First-principles data

| compound | space group | functional | result | measured |
|---|---|---|---|---|
| hexagonal U2PN | P6_3/mmc, no. 194 | r2SCAN+rVV10 | density 11.81 g/cm³; energy above competing phases 238 meV/atom; cohesive energy 6.27 eV/atom; states at Fermi level 0.58 per eV per atom | - |
| ThSiO4 | I41/a | DFT-PBE | density 7.32 g/cm³; energy above competing phases 67 meV/atom; cohesive energy 7.17 eV/atom | ThSiO4 (thorite, zircon type, I41/amd): density = 6.696 g/cm³ (from X-ray cell) |
| trigonal strontium manganese antimonide (SrMn2Sb2) | P-3m1, no. 164 | DFT-r2SCAN | density 5.18 g/cm³; energy above competing phases -69 meV/atom; cohesive energy 3.35 eV/atom | - |
| tetragonal Ba2Na2OTe2 | P4/nmm, no. 129 | r2SCAN+rVV10 | density 4.49 g/cm³; energy above competing phases 29 meV/atom; cohesive energy 3.97 eV/atom | - |
| cubic ZrMoBe4 intermetallic | F-43m, no. 216 | DFT-r2SCAN | density 5.25 g/cm³; energy above competing phases 98 meV/atom; cohesive energy 4.59 eV/atom; states at Fermi level 0.47 per eV per atom | - |
| monoclinic lithium copper aluminum sulfide (LiCuAl2S4) | Pc, no. 7 | DFT-PBE | density 2.70 g/cm³; energy above competing phases 6 meV/atom; cohesive energy 4.08 eV/atom | - |
| hexagonal calcium silver phosphide (CaAgP) | P-62m, no. 189 | DFT-r2SCAN | density 4.98 g/cm³; energy above competing phases -21 meV/atom; cohesive energy 3.66 eV/atom; states at Fermi level 0.00 per eV per atom | - |
| orthorhombic lithium copper gallium germanide (Li3Cu5GaGe3) | Imm2, no. 44 | DFT-r2SCAN | density 6.65 g/cm³; energy above competing phases 103 meV/atom; cohesive energy 3.34 eV/atom; states at Fermi level 0.19 per eV per atom | - |